DFT results

When tetragonal V2Rh2In (I4/mmm) is calculated with DFT-r2SCAN, the formation enthalpy is -0.4 eV per atom.
When monoclinic Sn6CSe2 (C2/m) is calculated with DFT (LDA) (remark: doubtful: it includes the strain energy of another functional's geometry), the formation enthalpy is 0.2 eV per atom.